{"formula": "2H-YCuO₂", "case": "Si_Cu center, site fraction 1/8", "xc": "r2SCAN+rVV10", "total magnetization of the cell [μ_B]": 1, "largest single-site spin moment (m_max) [μ_B]": 0.085}
{"formula": "anti-B-sesquioxide-type magnesium nitride", "case": "neutral V_N center (site 2 of 3), 45-atom host supercell", "xc": "DFT (PBEsol)", "remark": "doubtful", "total magnetization of the cell [μ_B]": 0.260, "largest single-site spin moment (m_max) [μ_B]": 0.015}
{"formula": "CaSnO3", "sg": "R-3", "case": "Bi substituting for Sn, 1 in 8", "xc": "r2SCAN meta-GGA", "total magnetization of the cell [μ_B]": 1, "largest single-site spin moment (m_max) [μ_B]": 0.166}
{"formula": "InGa₆As₄Sb₃", "sg": "P1, No. 1", "case": "neutral Sb_Ga center (site 2 of 6), 28-atom host supercell", "xc": "vdW-DF2", "remark": "doubtful", "total magnetization of the cell [μ_B]": 0.220, "largest single-site spin moment (m_max) [μ_B]": 0.031}
{"formula": "ScAg2GaS4", "sg": "I-4", "case": "Pb substituting for Ga, 1 in 5", "xc": "HLE17", "total magnetization of the cell [μ_B]": 0.995, "largest single-site spin moment (m_max) [μ_B]": 0.127}
{"formula": "Mg₂Cd₄S₃Se₃", "sg": "P2/m, No. 10", "case": "neutral Fᵢ center, 24-atom host supercell", "xc": "DFT-LDA", "remark": "doubtful", "total magnetization of the cell [μ_B]": 0.412, "largest single-site spin moment (m_max) [μ_B]": 0.084}
{"formula": "B-tantala", "sg": "C2/c, No. 15", "case": "Ge_Ta center, site fraction 1/8", "xc": "r2SCAN+rVV10", "total magnetization of the cell [μ_B]": 1, "largest single-site spin moment (m_max) [μ_B]": 0.704}
{"formula": "ScPbIO₆", "sg": "P312, No. 149", "case": "neutral Iᵢ center, 27-atom host supercell", "xc": "DFT (PBEsol)", "total magnetization of the cell [μ_B]": 0.998, "largest single-site spin moment (m_max) [μ_B]": 0.207}